Simulation summary

| crystal | system | method | remark | result |
|---|---|---|---|---|
| w-Al0.67Sc0.33N:B with B at 8.33% of cation sites | (0001) film at -1% biaxial strain, one quasi-random Al28Sc16B4N48 cell | LDA | not checked against measurements | lattice parameter a 3.197 Å; c-axis lattice constant 4.905 Å |
| SrTiO3 perovskite with 2 Al on Ti sites and 1 oxygen vacancy per 8 f.u. | lowest arrangement found, stress-free, space group Amm2, pseudocubic axes a ≤ b ≤ c | LDA | not checked against measurements | lattice parameter a 3.818 Å; lattice constant b 3.818 Å; c lattice parameter 3.851 Å; cell volume per formula unit 56.14 Å^3; mean angle subtended at a shared anion by adjacent octahedral cations 170.4 degrees; maximum lattice angle deviation from 90° 0.1 degrees |
| Sc-doped wurtzite GaN with Sc on 33.3% of cation sites, confined to alternate (0001) planes | stress-free, Ga32Sc16N48 cell | HSE06 | - | lattice parameter a 3.300 Å; c-axis lattice constant 5.235 Å |
| polar o-ZrO2 co-doped with cation-site Ta (3.12%) and anion-site N (1.56%) | stress-free, one quasi-random Zr31TaO63N cell | PBEsol | not checked against measurements | lattice parameter a 5.254 Å; b 5.045 Å; c-axis lattice constant 5.069 Å |
| w-Al0.67Sc0.33N:Gd with Gd at 8.33% of cation sites | stress-free, one quasi-random Al28Sc16Gd4N48 cell | LDA | not checked against measurements | lattice parameter a 3.308 Å; c-axis lattice constant 4.960 Å |
| (110)-stacked superlattice of MgO and BeO, both in the sodium chloride structure | 4 and 2 cation planes in turn, stress-free, space group P21, pseudocubic axes a ≤ b | PBEsol | not checked against measurements | lattice parameter a 3.894 Å; lattice constant b 4.288 Å; c lattice parameter 4.357 Å; cell volume per formula unit 18.16 Å^3; maximum lattice angle deviation from 90° 3.2 degrees |
| zinc blende AlN co-doped with 8.33% Ca and 8.33% Ti on the cation sites | stress-free, one quasi-random Al40Ca4Ti4N48 cell | r²SCAN+rVV10 | not checked against measurements | lattice parameter a 4.452 Å |
| perovskite SrHfO3 with 2 Y for Hf and 1 O vacancy in 8 formula units | lowest arrangement found, stress-free, space group Pm, pseudocubic axes a ≤ b ≤ c | LDA | not checked against measurements | lattice parameter a 4.045 Å; lattice constant b 4.079 Å; c lattice parameter 4.089 Å; cell volume per formula unit 67.46 Å^3; mean angle subtended at a shared anion by adjacent octahedral cations 153.6 degrees; maximum lattice angle deviation from 90° 0.7 degrees |